Simulation summary

DFT-r2SCAN predicts that Co3Ru (space group P-6m2) has a bulk modulus of 241 GPa.
DFT-r2SCAN predicts that Sc2Pd3PtGa2 (space group Pmc2_1) has a bulk modulus of 141 GPa.
DFT-r2SCAN predicts that YNiPt (space group P6_3/mmc) has a bulk modulus of 124 GPa.
DFT-PBEsol predicts that MgScV2MoN5 (space group P6_3mc) has a bulk modulus of 267 GPa.